{"formula": "MnFeSSe", "case": "sheet, uniaxial ΔL/L0 = -1.2% along the in-plane direction orthogonal to a shortest lattice vector", "xc": "DFT (LDA)", "remark": "doubtful", "average DOS within approximately ±0.2 eV of the Fermi level [states/eV per atom]": 0.720, "spin polarization P close to the Fermi level [%]": -36.33, "maximum local spin moment [μB]": 1.859}
{"formula": "tungsten triselenide (WSe3)", "sg": "Cmcm", "xc": "DFT (LDA)", "average DOS within approximately ±0.2 eV of the Fermi level [states/eV per atom]": 0.439}
{"formula": "Au3CuSn4", "sg": "C2/m", "case": "-1% (001) biaxial strain", "xc": "DFT-r2SCAN", "average DOS within approximately ±0.2 eV of the Fermi level [states/eV per atom]": 0.319, "E_strain [meV atom⁻¹]": 1.694, "average in-plane normal stress (+ tensile, − compressive) [GPa]": -1.139}
{"formula": "Co3PtGeSi3", "sg": "Pm", "xc": "DFT-PBE", "remark": "doubtful", "average DOS within approximately ±0.2 eV of the Fermi level [states/eV per atom]": 0.329}
{"formula": "double perovskite La2CrFeO6", "sg": "R-3", "xc": "AM05", "remark": "not the ground state", "average DOS within approximately ±0.2 eV of the Fermi level [states/eV per atom]": 0.659, "spin polarization P close to the Fermi level [%]": 13.10, "maximum local spin moment [μB]": 3.818}
{"formula": "MoReS4", "case": "sheet, on the lattice of MoReSe4", "xc": "DFT-r2SCAN", "average DOS within approximately ±0.2 eV of the Fermi level [states/eV per atom]": 0.409}
{"formula": "C54 titanium disilicide", "sg": "Fddd", "case": "uniaxial strain ∥ [010]: +1%", "xc": "DFT (LDA)", "average DOS within approximately ±0.2 eV of the Fermi level [states/eV per atom]": 0.370, "E_strain [meV atom⁻¹]": 1.365, "axial stress under uniaxial loading (tensile positive) [GPa]": 3.227}
{"formula": "Fe3Ni", "sg": "Pm-3m", "xc": "DFT-PBEsol", "remark": "doubtful", "average DOS within approximately ±0.2 eV of the Fermi level [states/eV per atom]": 1.783, "avg. Fermi velocity vF [10⁵ m/s]": 2.742}
{"formula": "TaVRe", "sg": "Imma", "xc": "DFT-PBE", "average DOS within approximately ±0.2 eV of the Fermi level [states/eV per atom]": 0.886}
{"formula": "FeIr3PtNi3", "sg": "P-4m2", "xc": "DFT-PBE", "average DOS within approximately ±0.2 eV of the Fermi level [states/eV per atom]": 1.202, "spin polarization P close to the Fermi level [%]": 6.33, "maximum local spin moment [μB]": 2.613}
{"formula": "copper(II) oxide (CuO)", "sg": "P42/mmc", "xc": "DFT-r2SCAN", "average DOS within approximately ±0.2 eV of the Fermi level [states/eV per atom]": 0.538, "avg. Fermi velocity vF [10⁵ m/s]": 3.071}
{"formula": "MoReS2Te2", "sg": "P3m1", "xc": "DFT-r2SCAN", "average DOS within approximately ±0.2 eV of the Fermi level [states/eV per atom]": 0.412}
{"formula": "TaVSe5", "sg": "I4mm", "case": "external pressure of 6 GPa", "xc": "DFT-PBEsol", "average DOS within approximately ±0.2 eV of the Fermi level [states/eV per atom]": 0.584, "maximum local spin moment [μB]": 0.000}
{"formula": "W2MoGe3Si3", "sg": "Cm", "xc": "LAK", "average DOS within approximately ±0.2 eV of the Fermi level [states/eV per atom]": 0.078}
{"formula": "InBAsSb", "sg": "Pmm2", "xc": "DFT-PBEsol", "average DOS within approximately ±0.2 eV of the Fermi level [states/eV per atom]": 0.469, "avg. Fermi velocity vF [10⁵ m/s]": 6.428}
{"formula": "B2 NiAl", "sg": "Pm-3m", "case": "on the lattice of RuAl", "xc": "DFT-PBEsol", "average DOS within approximately ±0.2 eV of the Fermi level [states/eV per atom]": 0.463, "avg. Fermi velocity vF [10⁵ m/s]": 6.909, "maximum local spin moment [μB]": 0.000}
{"formula": "Ti2GeO", "sg": "Cmmm", "xc": "DFT-PBEsol", "average DOS within approximately ±0.2 eV of the Fermi level [states/eV per atom]": 0.360, "avg. Fermi velocity vF [10⁵ m/s]": 3.452}
{"formula": "NbSnS2Se2", "sg": "P3m1", "case": "-1.6% (0001) biaxial strain", "xc": "vdW-DF-cx", "average DOS within approximately ±0.2 eV of the Fermi level [states/eV per atom]": 0.390}
{"formula": "B2 RhAl", "sg": "Pm-3m", "case": "at 10 GPa", "xc": "DFT (LDA)", "average DOS within approximately ±0.2 eV of the Fermi level [states/eV per atom]": 0.234, "avg. Fermi velocity vF [10⁵ m/s]": 6.213}
{"formula": "NiAg2Cu4", "sg": "I4mm", "xc": "DFT-PBEsol", "average DOS within approximately ±0.2 eV of the Fermi level [states/eV per atom]": 0.360}
{"formula": "LaBiGa2S6", "sg": "P4/mmm", "xc": "TPSS", "average DOS within approximately ±0.2 eV of the Fermi level [states/eV per atom]": 0.204}
{"formula": "WTiSe2Te2", "sg": "P-6m2", "xc": "MS2", "average DOS within approximately ±0.2 eV of the Fermi level [states/eV per atom]": 0.425}
{"formula": "SnZnTe2", "sg": "Cm", "xc": "DFT-r2SCAN", "average DOS within approximately ±0.2 eV of the Fermi level [states/eV per atom]": 0.213, "avg. Fermi velocity vF [10⁵ m/s]": 7.663}
{"formula": "YNi5", "sg": "P6/mmm", "xc": "rev-vdW-DF2", "average DOS within approximately ±0.2 eV of the Fermi level [states/eV per atom]": 1.024, "spin polarization P close to the Fermi level [%]": -20.38, "maximum local spin moment [μB]": 0.319}
{"formula": "ordered Sn0.5Ge0.25Si0.25", "sg": "Pmm2", "case": "+0.5% (001) biaxial strain", "xc": "DFT (LDA)", "average DOS within approximately ±0.2 eV of the Fermi level [states/eV per atom]": 0.060, "E_strain [meV atom⁻¹]": 0.328, "average in-plane normal stress (+ tensile, − compressive) [GPa]": 0.475}
{"formula": "L12 Pt3Ni", "sg": "Pm-3m", "xc": "DFT (LDA)", "average DOS within approximately ±0.2 eV of the Fermi level [states/eV per atom]": 1.631, "spin polarization P close to the Fermi level [%]": -40.40, "maximum local spin moment [μB]": 0.624}
{"formula": "PbSiCSn", "sg": "P3m1", "case": "on the lattice of GeSiCSn", "xc": "DFT-PBEsol", "remark": "doubtful: the average over energy may be far from the value at the Fermi level itself, and can even change the other way", "average DOS within approximately ±0.2 eV of the Fermi level [states/eV per atom]": 0.264}
{"formula": "lanthanum bismuthide (LaBi)", "sg": "Fm-3m", "xc": "DFT (LDA)", "average DOS within approximately ±0.2 eV of the Fermi level [states/eV per atom]": 0.149}
{"formula": "AuTl3", "sg": "Pm-3n", "xc": "DFT-r2SCAN", "remark": "doubtful", "average DOS within approximately ±0.2 eV of the Fermi level [states/eV per atom]": 0.367}
{"formula": "Pb5SiC2", "sg": "P3m1", "case": "-0.75% (0001) biaxial strain", "xc": "DFT-r2SCAN", "average DOS within approximately ±0.2 eV of the Fermi level [states/eV per atom]": 0.488, "E_strain [meV atom⁻¹]": 1.007, "average in-plane normal stress (+ tensile, − compressive) [GPa]": -1.033}
{"formula": "Hf2Ti3N5", "sg": "R-3m", "case": "+2% biaxial strain in the (0001) plane", "xc": "DFT-PBEsol", "average DOS within approximately ±0.2 eV of the Fermi level [states/eV per atom]": 0.393}
{"formula": "beryllium (Be)", "sg": "P42/mnm", "xc": "DFT-PBEsol", "average DOS within approximately ±0.2 eV of the Fermi level [states/eV per atom]": 0.078, "energy relative to hcp [meV atom⁻¹]": 53.75}